We ran LDA (VWN) on Fe_Co (site 1 of 3) in Co2Pt3Ni in No. 123 (25% Fe doping) and found that its density of states within about 0.4 eV of the Fermi level is 1.308 states/eV per atom, its spin polarisation near the Fermi level is -36.90 %, its net spin moment of the cell is 11.55 μB and its largest spin moment on one atom is 2.873 μB.
We ran optB86b-vdW on a Sn2Te5(100) slab in No. 12 (slab thickness = 17.5 Å) and found that its calculated smallest direct gap is 0.762 eV.
When a Na2CN2(100) slab in No. 12 (slab thickness = 9.5 Å) is calculated with rev-vdW-DF2, the ionization energy is 4.16 eV.
We ran rVV10 on an isolated sheet of TiSnS3Se in No. 6 (2-layer-thick film) (remark: doubtful) and found that its ionization energy is 6.19 eV.
When a neutral Al vacancy in CaAlB3O7 in Cmme (48-atom cell) is calculated with LDA, the net spin moment of the cell is 3 μB and the largest spin moment on one atom is 0.749 μB.
When Zr6C3N2 in C2/m is calculated with r²SCAN, the volume is 13.9 Å³ per atom.
When ordered InTe0.375Se0.5S0.125 in No. 156 is calculated with r2SCAN+D3(BJ), the lattice constant a is 4.119 Å and the lattice constant c is 34.35 Å.
We ran HSE12s on BaIn2Sb in No. 99 and found that its density of states within about 0.4 eV of the Fermi level is 0.243 states/eV per atom.
We ran HSE on Au_Cd (site 1 of 3) in ordered Cd0.375Zn0.625Se0.5Te0.5 in No. 8 (on 1 of 9 sublattice sites) (remark: doubtful: the run may have ended in a false, metastable or unconverged electronic or spin state) and found that its calculated widest gap near the Fermi level is 0.580 eV, its calculated gap between filled and empty levels is 0.000 eV, its net spin moment of the cell is 0.000 μB and its largest spin moment on one atom is 0.000 μB.
We ran HSE on a neutral Cd-on-Hg antisite (site 1 of 2) in CdHg2ZnTe4 in P1 (32-atom cell) and found that its calculated widest gap near the Fermi level is 0.851 eV and its calculated gap between filled and empty levels is 0.851 eV.
We ran HSEsol on v_In⁰ (site 2 of 4) in In2Al2N3Sb in No. 6 (32-site supercell) (remark: doubtful) and found that its density of states within about 0.4 eV of the Fermi level is 0.103 states/eV per atom.
We ran HSE on Na_Ca in CaCuF5 in No. 15 (on 1 of 4 sublattice sites) (remark: not the ground state; doubtful) and found that its substitution energy is 7.82 eV.
When W substituting for Ti in Ti4Co7Ge6 in Im-3m (1 in 8) is calculated with r²SCAN (remark: doubtful: the cells may be in different spin or electronic states, so their differences needn't come from the stated change), the density of states within about 0.4 eV of the Fermi level is 0.570 states/eV per atom, the spin polarisation near the Fermi level is 18.54 %, the net spin moment of the cell is 15.71 μB and the largest spin moment on one atom is 1.264 μB.
When SrZnGa2Sn in Imm2 is calculated with r²SCAN, the density of states within about 0.2 eV of the Fermi level is 0.187 states/eV per atom.
When v_Ir⁰ in LaHf2Ir2 in No. 139 (25-site supercell) is calculated with r²SCAN, the mean outward shift of the defect site's first shell of neighbours is 0.005 Å and the largest shift of a host atom is 0.052 Å.
We ran r²SCAN on Al_Sn in a sheet of WSnS4 (on 1 of 6 sublattice sites) (remark: doubtful: the cells may differ in a second way, such as a distortion that only some of them made, so their differences needn't come from the stated change) and found that its density of states within about 0.4 eV of the Fermi level is 0.344 states/eV per atom.
We ran r²SCAN on the (001) surface of Fe2Al in I41/amd (11.2 Å film) and found that its surface energy is 1.82 J/m².
We ran HSE on ordered AlP0.5As0.5 in No. 21 and found that its calculated widest gap near the Fermi level is 2.101 eV and its calculated gap between filled and empty levels is 2.101 eV.
When an Al2GeSe(110) slab in No. 122 (slab thickness = 4.1 Å) is calculated with r2SCAN+rVV10 (remark: doubtful: it includes the strain energy of another functional's geometry), the surface energy is 0.69 J/m².
We ran HSE on the (11-20) surface of InGa2BAs4 in R3m (5.9 Å film) and found that its calculated smallest direct gap is 0.669 eV.
We ran GGA-PBEsol on v_Zn⁰ (site 5 of 5) in Y2NiZn7 in No. 115 (30-atom supercell, elemental reference states) and found that its formation energy is 0.84 eV.
When a Mg3N2(10-10) slab in No. 194 (slab thickness = 6.0 Å) is calculated with HSE, the mean distance to the nearest neighbour is 2.026 Å, the distance between the film's outermost nuclei is 4.642 Å and the shortest distance between two atoms is 1.917 Å.
When the (110) surface of PuTe in Fm-3m (6.5 Å film) is calculated with HSEsol (remark: doubtful: this k-mesh is coarse for a metal), the work function is 2.98 eV.
When Pd_Zr⁰ (12-fold site) in Zr6PdTe2 in No. 157 (27-site supercell) is calculated with OFR2, the density of states within about 0.4 eV of the Fermi level is 0.717 states/eV per atom.
We ran PBEsol+D3(BJ) on a SrCuBiS3(010) slab in No. 11 (slab thickness = 7.9 Å) and found that its electron affinity is 3.16 eV.
When the (110) surface of In2PAs in P4/mmm (8.3 Å film) is calculated with r²SCAN, the mean distance to the nearest neighbour is 2.732 Å, the distance between the film's outermost nuclei is 5.881 Å and the shortest distance between two atoms is 2.636 Å.
We ran HSE on v_O⁰ (site 3 of 4) in NaNpCO5 in No. 31 (32-site supercell) and found that its calculated gap between filled and empty levels is 1.201 eV, its net spin moment of the cell is 10 μB and its largest spin moment on one atom is 2.647 μB.
When BaPtN in No. 131 is calculated with WC, the density of states within about 0.4 eV of the Fermi level is 0.299 states/eV per atom.
When a RbLuO2(11-20) slab in No. 194 (slab thickness = 6.8 Å) is calculated with r2SCAN+D3(BJ), the surface energy is 1.15 J/m².
We ran N12 on a neutral Cu vacancy in CaCu2P2 in I4/mmm (25-atom cell) and found that its density of states within about 0.4 eV of the Fermi level is 0.214 states/eV per atom.
We ran PET-MAD-S 1.6 (machine-learned potential) on Se_Mo⁰ (next to 2 S, 2 Se and 2 Te) in ordered MoS0.25Se0.75Te in No. 1 (24-atom supercell, elemental reference states) (remark: doubtful: it includes the strain energy of another functional's geometry) and found that its formation energy is 4.52 eV.
We ran PET-OMat-S (machine-learned potential) on MoAl4 in No. 87 and found that its volume is 15.4 Å³ per atom.